First-principles data

| Formula | Symmetry | Method | Remark | Conduction-band effective mass [m0] |
|---|---|---|---|---|
| Al5As3Sb2 | R3m, rhombohedral | r²SCAN | doubtful | 0.13 |
| C2ZnN2S2 | P21/c | HSE06+D3(BJ) | - | 0.89 |